First-principles data

[r²SCAN with HSE06 band edges] Na₂PdP₂O₇ (space group C2/c), N dopant on an O site, Wyckoff position 4e at (0, 0.53, 0.25) (remark: further charges may be stable): PL band width W(300 K) for electron capture by the 0 state = 0.63 eV
[hybrid DFT (HSE06)] orthorhombic zinc silicon nitride, Li dopant on a Zn site (remark: further charges may be stable): PL band width W(300 K) for electron capture by the 0 state = 0.63 eV